First-principles data

When a freestanding sheet of TiNbS4 (in the CoNbS4 lattice) is calculated with PBE, the calculated VBM–CBM gap is 0.00 eV.
We ran HSE06@PBE on Zn2SSe (Cm) (strained +3.6% in shear between [001] and [010]) and found that its calculated VBM–CBM gap is 2.72 eV.
We ran HSE06+D3(BJ)-ATM on NaLaZr2O6 (P4/mmm) and found that its calculated VBM–CBM gap is 4.61 eV.
We ran PBEsol on Pt2SnSi (Pmn21) (+2% equibiaxial strain in (001)) and found that its electronic density of states near the Fermi level (within about 0.2 eV) is 0.300 states/eV per atom and its mean in-plane stress σ∥ (positive = tensile) is 3.673 GPa.